[r2SCAN shifted to the HSE06 gap] NdPO4 (P21/c): refractive index at long wavelengths = 1.78, electronic permittivity = 3.17, refractive index at 589 nm = 1.80, birefringence at long wavelengths = 0.051, birefringence at 589 nm = 0.054, Abbe number = 66 [experiment: refractive index = 1.793 (monazite, at 589 nm, least principal value, natural mineral)]
[r2SCAN shifted to the HSE06 gap] tetragonal Ba7SrTi8O24 (#107): refractive index at long wavelengths = 2.23, electronic permittivity = 4.96, refractive index at 589 nm = 2.31, birefringence at long wavelengths = 0.047, birefringence at 589 nm = 0.069, Abbe number = 20